DFT results

crystal & space group & system & theory & remark & result \\
\hline
amorphous indium gallium zinc oxide with an atomic ratio of In:Ga:Zn = 2:1:3 & - & Zn atom (neighbours O at 1.87, 1.89 and 1.90 Å; nearest metal Zn at 3.00 Å; 2.59 Å from the defect) at an O vacancy (charge +2; the missing O was bonded to 2 In, 1 Ga and 1 Zn; nearest metals In at 2.4 Å, In at 2.5 Å, Zn at 2.6 Å, Ga at 2.8 Å and Zn at 2.9 Å) & r2SCAN ΔSCF & not checked against measurements; a learned potential made the glass; without the cell's charged background, about 0.2 eV higher per unit of positive charge & Zn 2p core-level shift (CLS) from the mean Zn binding energy in the pristine film 1.15 eV \\
a 6-atom Rh cluster on Pt(111) & - & lowest form found, unreacted with the surface & GGA-PBEsol & the same calculation in r2SCAN+rVV10 missed its lab check; its magnetic state differs between methods & cluster binding energy per atom vs. separated adatoms on the surface (positive = bound) 0.85 eV; adatom detachment energy (one atom, final state an isolated adatom) 1.33 eV; formation energy per atom relative to the bulk metal 1.02 eV; binding energy per atom relative to free atoms (positive = bound) 5.65 eV; energy to split into supported clusters of 4 and 2 atoms 1.77 eV; energy to split into supported clusters of 3 and 3 atoms 1.75 eV \\
alpha-Al$_2$O$_3$ & R$\bar{3}$c & $\mathrm{C_{i}}$ center, net spin 0 μB at charge +4 and 1 μB at charge +3, in a metastable form at charge +3 & DD-r2SCAN & the same atoms are lower as another defect; an unsure charge correction; from an extrapolated curve; such values missed their lab check & relaxation energy in charge state +3, from the equilibrium geometry of charge state +4 2.03 eV; mean number of phonons emitted (Huang–Rhys factor) on relaxing in charge state +3 from the charge +4 geometry 40 \\
a free-standing (001) film of 6 cation layers cut from polar orthorhombic (Pca21) ZrO2 & - & polar axis c, 1×2 cell, with 3 × (F⁻ added on the positive face and O replaced by F on the negative face) per 53 Å² cell & LDA on r2SCAN+rVV10 geometries & not checked against measurements & energy of the uncleaved crystal above the bulk monoclinic phase (space group P21/c) 40.1 meV per cation; vacuum level offset ΔE$_{vac}$ (positive polar face minus negative polar face) -0.31 eV \\
OH-terminated amorphous SiO$_2$ (4.1 OH nm⁻²) & - & Cl atom (bonded to Nb; Cl-Nb 2.33 Å; one of 4 alike) of intact adsorbed NbCl5, coverage 0.69 per nm² & r2SCAN ΔSCF on r2SCAN+rVV10 geometries & its lab check passed, but had no case like this; one small patch, and a learned potential made the glass; the surface is metastable, as it has a lower form & binding energy E$_b$ of the chlorine 2p3/2 level with respect to the vacuum level of the surface without adsorbates (calibrated to one measured line) 204.48 eV \\
OH-covered Cu$_2$O(100) (5.6 bridging OH per nm²), a model for native Cu oxide & - & reaction O-H* + HfI4 → O-HfI3* + HI, 1.43 nm² cell & rev-vdW-DF2//r2SCAN+rVV10 & not checked against measurements & energy change of reaction from isolated reactants to adsorbed products -0.75 eV; overall energy change of reaction from isolated reactants to isolated products -0.64 eV; reaction energy between isolated reactants and isolated products, surface annealed -0.86 eV; desorption energy of the gaseous by-product 0.11 eV \\
cyclo[CH(O)CHCHCHCH]* → cyclo[CCH(O)CHCHCH]* + H* on Ru(10$\bar{1}$5) & - & - & harmonic transition-state theory on optB88-vdW//rev-vdW-DF2 & the same calculation in rev-vdW-DF2 missed its lab check on barriers & log10 of the forward rate coefficient in s⁻¹ at 200 °C 7.3; log10 of the forward rate coefficient in s⁻¹ at 300 °C 8.3; log10 of the forward rate coefficient in s⁻¹ at 400 °C 9.0; log10 of the site-normalized backward rate constant in s⁻¹ at unit coverages, 300 °C 7.1 \\
amorphous indium gallium zinc oxide with an atomic ratio of In:Ga:Zn = 2:1:1 & - & Zn atom (bonded to 4 O; 2.45 Å from the defect) at interstitial H (charge -1; as H on metal; nearest metals In at 1.7 Å, In at 2.1 Å, Zn at 2.5 Å, In at 3.2 Å and In at 3.4 Å) & r²SCAN & such values missed their lab check; a learned potential made the glass; usually not the lowest form at this charge; includes a lasting rearrangement of the glass & ⁶⁷Zn quadrupole coupling C_Q (eQV_zz/h) -15.5 MHz; asymmetry parameter η of the electric field gradient tensor 0.74 \\
Ca single atom on defective free-standing 1H-WSe$_2$ monolayer with one missing W atom & - & - & rev-vdW-DF2 on r2SCAN+rVV10 geometries & not checked against measurements; assumes that the spin changes freely; leaving the opening costs more & out-of-plane migration barrier through the layer, starting at the deepest site 2.44 eV \\
the reaction Ta(CH3)3Cl2* + H* → Ta(CH3)2Cl2* + CH4* on Al-terminated Al3Ta(110) & - & - & rev-vdW-DF2 & this method missed its lab check; an adsorbed state has a lower form, perhaps behind a barrier; a lower minimum lies just before the saddle & transition-state energy relative to the separately adsorbed reactants 0.12 eV \\
amorphous indium gallium zinc oxide with an atomic ratio of In:Ga:Zn = 2:2:1 & - & O atom (bonded to 1 In and 2 Ga; 3.12 Å from the defect) at interstitial H (charge +1; as a hydroxyl; nearest metals Ga at 2.4 Å, In at 2.6 Å, In at 2.7 Å, In at 3.0 Å and Ga at 3.3 Å) & LAK on r2SCAN geometries & such values missed their lab check; a learned potential made the glass; includes a lasting rearrangement of the glass & C_Q (e²qQ/h) of ¹⁷O 5.06 MHz \\
reaction SiHN(CH$_3$)$_2$(a) → SiN(CH$_3$)$_2$(a) + H(a) on IrSi(011), Si termination, b < a < c axis convention & - & - & RPBE//rev-vdW-DF2 & the saddle has no imaginary mode on a rigid slab & forward activation barrier from the adsorbed reactant 0.74 eV \\